Crystal & System & Method & Remark & Formation energy change ΔE_form of the defect in charge state 0 for a -1.5% hydrostatic change in cell volume [meV] & Formation energy change ΔE_form of the defect in charge state 0 for a +1.5% hydrostatic change in cell volume [meV] & E_form(ε_biax = -2%) − E_form(ε_biax = 0), (001) plane, q = 0 [meV] & E_form(ε_biax = +2%) − E_form(ε_biax = 0), (001) plane, q = 0 [meV] & Change in defect formation energy at -1% strain under uniaxial stress along [100] for charge state 0, most favorable orientation [meV] & Change in defect formation energy at +1% strain under uniaxial stress along [100] for charge state 0, most favorable orientation [meV] \\
\hline
zinc monoxide & Ag–Li defect pair (Ag_{Zn}–Li_{i}), ground-state structure at each charge state q & HSE06 & not checked against measurements & 164 & -162 & 168 & -198 & 22 & -33 \\